First-principles data

Formula & Symmetry & Functional & Remark & Direct absorption edge (α = 1 μm⁻¹) [eV] & Calculated blueshift of the absorption onset from the bandgap [eV] & Direct absorption edge (α = 10 μm⁻¹) [eV] & Direct contribution to the absorption coefficient at 589 nm [per μm] & Ideal solar cell efficiency for a 0.5 μm thick absorber with direct absorption only [%] \\
\hline
FeTl$_2$Br$_2$F$_2$ & C2/m & r2SCAN+U+rVV10 shifted to the HSE06 gap & - & 3.88 & 0.43 & 4.36 & 0.00 & 0.2 \\
NaGdS$_2$O$_8$ & P2$_1$/m & r2SCAN shifted to the HSE06 gap & - & 7.37 & 0.21 & 9.59 & 0.00 & 0.0 \\
C$_8$H$_{22}$N$_8$NiO$_{10}$ & P$\bar{1}$ & r2SCAN+rVV10 shifted to the HSE06 gap & - & 6.90 & 0.83 & 7.36 & 0.00 & 0.0 \\
YNaCl$_4$ & P2/c & r2SCAN+rVV10 shifted to the HSE06 gap & - & 6.19 & 0.15 & 6.45 & 0.00 & 0.0 \\
Cu$_2$S$_2$O$_7$ & C2/c & r2SCAN shifted to the HSE06 gap & - & 4.39 & 0.62 & 5.06 & 0.00 & 0.0 \\
ordered K$_{0.5}$Na$_{0.5}$PaO$_3$ & R3 & r2SCAN shifted to the HSE06 gap & - & 5.50 & 0.45 & 5.86 & 0.00 & 0.0 \\
C$_{10}$H$_7$Br$_3$N$_2$O & P$\bar{1}$ & r2SCAN+rVV10 shifted to the HSE06 gap & - & 3.15 & 0.03 & 3.27 & 0.00 & 3.1 \\
La3AmZr4O14 & R-3m & r2SCAN shifted to the HSE06 gap & - & 3.55 & 0.06 & 6.42 & 0.00 & 0.4 \\
ordered Rb$_{0.5}$K$_{1.5}$SeO$_4$ & P$\bar{3}$m1 & r2SCAN shifted to the HSE06 gap & - & 6.63 & 0.86 & 7.08 & 0.00 & 0.0 \\
PbCs$_4$O$_4$ & P2$_1$/c & r2SCAN+rVV10 shifted to the HSE06 gap & - & 3.58 & 0.20 & 3.94 & 0.00 & 0.9 \\
CuSeO3 & C2/m & r2SCAN+rVV10 shifted to the HSE06 gap & - & 3.37 & 0.10 & 3.52 & 0.00 & 1.8 \\
CoCsF$_6$ & C2/m & r2SCAN+U shifted to the HSE06 gap & - & 3.23 & 0.17 & 3.84 & 0.00 & 1.7 \\
YPmNa$_2$S$_4$ & P2/m & r2SCAN shifted to the HSE06 gap & 4f levels left out & 3.80 & 0.65 & 3.92 & 0.00 & 0.6 \\
CrSc$_2$F$_8$ & C2/m & r2SCAN+U shifted to the HSE06 gap & - & 4.21 & 0.45 & 5.47 & 0.00 & 0.0 \\
C$_{22}$H$_{22}$N$_2$O$_6$ & P$\bar{1}$ & r2SCAN+rVV10 shifted to the HSE06 gap & - & 4.95 & 0.16 & 5.18 & 0.00 & 0.0 \\
C$_8$H$_7$ClO & P2$_1$2$_1$2$_1$ & r2SCAN+rVV10 shifted to the HSE06 gap & - & 4.41 & 0.30 & 4.52 & 0.00 & 0.0 \\
Fe$_4$GeO$_8$ & C2/m & r2SCAN+U shifted to the HSE06 gap & - & 3.64 & 0.10 & 3.85 & 0.00 & 0.7 \\
SrCrTeO6 & P-31c & r2SCAN shifted to the HSE06 gap & - & 2.94 & 0.04 & 3.02 & 0.00 & 3.4 \\
KLuGeS4 & P21 & r2SCAN+rVV10 shifted to the HSE06 gap & - & 3.68 & 0.16 & 4.23 & 0.00 & 0.6 \\
LuAP & P6$_3$/mmc & r2SCAN shifted to the HSE06 gap & - & 5.82 & 0.52 & 6.94 & 0.00 & 0.0 \\
F$_6$LiTiTl & P312, #149 & r2SCAN shifted to the HSE06 gap & - & 5.00 & 0.10 & 5.11 & 0.00 & 0.0 \\
PdLi$_2$O$_2$ & Immm & r2SCAN shifted to the HSE06 gap & - & 3.73 & 0.53 & 3.81 & 0.00 & 0.4 \\
EuSr$_2$SbO$_6$ & R$\bar{3}$ & r2SCAN shifted to the HSE06 gap & - & 3.86 & 0.22 & 4.07 & 0.00 & 0.2 \\
ScLi$_5$O$_4$ & P2/m & r2SCAN shifted to the HSE06 gap & - & 5.83 & 0.12 & 6.88 & 0.00 & 0.0 \\
GaK$_4$Cl$_5$ & I4/m & r2SCAN+rVV10 shifted to the HSE06 gap & - & 4.46 & 0.01 & 4.46 & 0.00 & 0.0 \\
NaAlSe2 & I4/mcm & r2SCAN shifted to the HSE06 gap & - & 3.53 & 0.32 & 4.36 & 0.00 & 1.0 \\
neodymium sulfide iodide & R$\bar{3}$m & r2SCAN+rVV10 shifted to the HSE06 gap & 4f levels left out & 3.61 & 0.34 & 4.16 & 0.00 & 0.7 \\
NaDyNiWO6 & P21 & r2SCAN+U shifted to the HSE06 gap & 4f levels left out & 4.45 & 0.08 & 4.70 & 0.00 & 0.0 \\
C$_{16}$H$_{14}$N$_4$NiO$_6$S$_4$ & P$\bar{1}$ & r2SCAN+rVV10 shifted to the HSE06 gap & - & 2.81 & 0.17 & 2.88 & 0.00 & 6.0 \\
C$_4$H$_6$N$_4$O$_7$ & P$\bar{1}$ & r2SCAN+rVV10 shifted to the HSE06 gap & - & 3.49 & 0.03 & 4.85 & 0.00 & 1.0 \\
ZrAg$_3$Cl$_7$ & Cm & r2SCAN+rVV10 shifted to the HSE06 gap & - & 3.74 & 0.24 & 4.12 & 0.00 & 0.8 \\
C$_2$H$_6$Cd$_3$I$_6$N$_2$O$_2$ & Pnnm & r2SCAN+rVV10 shifted to the HSE06 gap & - & 3.83 & 0.48 & 4.26 & 0.00 & 0.5 \\